Task: estimate the r2SCAN result for Sr6Rh2Pt (No. 162).
Answer: platinum electric field gradient (Vzz) -0.33 ×10²¹ V/m² and EFG asymmetry (Pt) 0.00

Task: estimate the GW (G0W0 from r2SCAN) result for FeGa3 (P42/mnm).
Answer: computed minimum direct band gap 0.84 eV, quasiparticle weight at the valence band maximum 0.71, Z_CBM 0.72, computed band gap with SOC 0.65 eV and computed direct gap Eg,dir with spin-orbit coupling included 0.84 eV

Q: What does r2SCAN+SOC give for electrons in W3MoS8 (P-6m2) (remark: The undoped crystal's own electrons and holes change the coefficient by 10 μV/K or more up to 10¹⁸ per cm³ at 900 K, and the second set's often at heavier doping and lower temperature too. Those values hang on the gap, and on giving electrons and holes the same relaxation time. r2SCAN usually makes a gap too narrow. HSE06 gives these bands a gap of 1.29 eV)?
A: The S at carrier concentration 1e+18 cm⁻³ and T = 600 K is -628 μV/K, the S at carrier concentration 1e+19 cm⁻³ and T = 600 K is -431 μV/K and the S at carrier concentration 1e+20 cm⁻³ and T = 600 K is -247 μV/K.

Q: What does AM05 give for SbAs (No. 160)?
A: The formation enthalpy is 0.0 eV per atom.

Q: What does r2SCAN give for VWRuPt (No. 47)?
A: The ruthenium electric field gradient (Vzz) is 1.26 ×10²¹ V/m², the EFG asymmetry (Ru) is 0.66, the modulus of the ruthenium nuclear quadrupole coupling e²Qq/h is 14.0 MHz, the highest-frequency Ru NQR line is 3.92 MHz, the platinum electric field gradient (Vzz) is -4.84 ×10²¹ V/m² and the EFG asymmetry (Pt) is 0.11.

Task: estimate the HSE06+SOC result for Sn5Se7 (No. 12).
Answer: undoped Seebeck coefficient at 300 K -6 μV/K, undoped Seebeck coefficient at 600 K 2 μV/K and undoped Seebeck coefficient at 900 K 8 μV/K

Task: estimate the r2SCAN result for Ba3EuIr2O9 (C2/c).
Answer: iridium electric field gradient (Vzz) 29.9 ×10²¹ V/m², EFG asymmetry (Ir) 0.08, modulus of the iridium nuclear quadrupole coupling e²Qq/h 589 MHz and highest-frequency Ir NQR line 295 MHz

Q: What does r2SCAN give for the Mössbauer hyperfine parameters of 193Ir in Ta2Nb5Ir (No. 139)?
A: The Ir Mössbauer ΔEQ is 1.39 mm/s, the iridium electric field gradient (Vzz) is 9.00 ×10²¹ V/m² and the EFG asymmetry (Ir) is 0.00.

Task: estimate the r2SCAN+rVV10 result for CdNpCl6 (No. 12).
Answer: exfoliation energy 12.7 meV/Å^2, per-atom exfoliation energy 63 meV/atom, ionization potential of the 2D sheet 7.46 eV and monolayer electron affinity χ 5.69 eV

Q: What does r2SCAN+SOC give for CuAuAl2O4 (No. 187) (remark: The undoped crystal's own electrons and holes change the coefficient by 10 μV/K or more up to 10¹⁸ per cm³ at 900 K, and the second set's often at heavier doping and lower temperature too. Those values hang on the gap, and on giving electrons and holes the same relaxation time. r2SCAN usually makes a gap too narrow. HSE06 gives these bands a gap of 2.11 eV)?
A: The intrinsic a-axis conductivity normalised by the relaxation time τ at 600 K is 3.6e-05 ×10¹⁸ per Ω m s and the ratio of c-axis electrical conductivity to relaxation time at 600 K without doping is 3.9e-05 ×10¹⁸ per Ω m s.

Task: estimate the r2SCAN+U+rVV10 result for RbHgFe2Cl8 (No. 12).
Answer: mercury electric field gradient (Vzz) -8.36 ×10²¹ V/m² and EFG asymmetry (Hg) 0.62

Task: estimate the r2SCAN result for MgTi4GaC2 (No. 187).
Answer: number of interstitial electrons per formula unit 0.07

Task: estimate the r2SCAN result for Sr5Sn2As (I4/mcm).
Answer: average net Bader charge per Sr atom 1.27 e, average net Bader charge per Sn atom -1.93 e and average net Bader charge per As atom -2.17 e

Task: estimate the GW (G0W0 from r2SCAN) result for tetragonal double perovskite Sr2ZnWO6.
Answer: computed energy band gap 5.1 eV

Q: What does r2SCAN+SOC give for NbV2Fe3 (No. 123)?
A: The magnetocrystalline anisotropy coefficient is -0.11 MJ/m³ and the magnetocrystalline anisotropy energy is -0.011 meV per magnetic atom.

Q: What does r2SCAN with HSE06 band edges give for O vacancy in BaNb2O4 (Pbcm) (site 4d at 0.48 0.65 0.25)?
A: The E_ZPL (hole capture, initial charge -1) is 1.09 eV and the PL peak position for radiative hole capture by the -1 charge state is 0.88 eV.

Q: What does r2SCAN give for Al5As2PSe3 (No. 25)?
A: The rms displacement of P along the a axis at 298 K is 0.086 Å, the √⟨u_b²⟩ of P at 298 K is 0.089 Å, the u_rms,∥c(P, 298 K) is 0.087 Å, the rms displacement of Se along the a axis at 298 K is 0.113 Å, the √⟨u_b²⟩ of Se at 298 K is 0.097 Å and the u_rms,∥c(Se, 298 K) is 0.100 Å.

Task: estimate the r2SCAN+SOC result for KOsCl6 (No. 148).
Answer: magnetocrystalline anisotropy coefficient 1.89 MJ/m³ and magnetocrystalline anisotropy energy 2.4 meV per magnetic atom

Q: What does r2SCAN with HSE06 band edges give for ErSi on InAlP2(001) (remark: this method failed a lab check: a barrier's change between two contacts on one III–V crystal; this method failed a lab check: a barrier's change between two nitrides or other such compounds on Si or Ge; 4f levels left out)?
A: The Schottky barrier Φn is 0.95 eV and the Schottky barrier Φp is 1.28 eV.

Task: estimate the r2SCAN result for Y11Mg9Pt4 (No. 65).
Answer: platinum electric field gradient (Vzz) 28.2 ×10²¹ V/m² and EFG asymmetry (Pt) 0.42

Q: What does r2SCAN with HSE06 band edges give for a hafnium-on-bismuth antisite defect (Hf_Bi) in CaBi2HfO6 (No. 146) (site 3a at 0 0 0.22, in the growth that favours it most) (remark: further charges may be stable)?
A: The defect formation energy at mid-gap is 0.57 eV.

Q: What does r2SCAN give for cubic Dy2O3 (at 600 K)?
A: The cubic-to-harmonic force ratio in percent at classical thermal displacements is 20, the percentage share of four-phonon interactions in the scattering of heat-conducting phonons is 5 and the Wigner coherence term as a percentage of total κL is 14.

Task: estimate the r2SCAN result for the 197Au Mössbauer spectrum of Ba4PdAu2 (C2/m).
Answer: Au Mössbauer ΔEQ 0.04 mm/s, gold electric field gradient (Vzz) 0.36 ×10²¹ V/m² and EFG asymmetry (Au) 0.88

Q: What does r2SCAN give for NiPt5Sb (No. 123)?
A: The mean Bader atomic volume of nickel is 10.1 Å3, the mean Bader atomic volume of platinum is 17.7 Å3 and the mean Bader atomic volume of antimony is 16.8 Å3.